## ZrBr2I2 (P-1), neutral Cu interstitial, 30-atom cell
rVV10 results
remark: doubtful: it relaxed to a cell whose proportions differ from the given one's by over 8%
net μ_spin per cell: 1 μB
maximum spin magnetic moment on a single atom: 0.260 μB

## Mn2NbZr (P4/mmm)
MACE-MPA-0 (machine-learned potential) results
formation energy from the elements: -0.11 eV per atom

## ZnCd2SSe2 (Cmc21), (110)-oriented surface, 12.4 Å thin film
HSE06 results
surface energy σ: 0.72 J/m^2

## SnZrSSe3 (Pm), free-standing 2D crystal, layer count 2
MS0 results
directionally averaged hole effective mass (harmonic mean): 0.298 mₑ

## CuPdCa3, thin (010)-oriented layer, thickness ≈ 8 Å, indices referred to the ordered cell, Sr substituted for the outermost Ca
r²SCAN results
vacuum work function: 2.70 eV

## scandium(III) sulfide (R-3c), (10-10)-oriented surface, 3.7 Å thin film
HSE06 results
calculated band gap: 3.50 eV
measured: bulk Sc2S3 (Fddd): band gap 2.8 eV

## PtCoZr4 (I422), (100)-oriented surface, 6.5 Å thin film
r2SCAN+rVV10 results
calculated band gap: 0.00 eV

## Mn4RhCo3 (I4/mmm)
PBEsol+SOC results
average DOS within approximately ±0.2 eV of the Fermi level: 0.787 states/eV per atom
maximum spin magnetic moment on a single atom: 2.957 μB
magnitude of the largest atomic orbital magnetic moment: 0.046 μB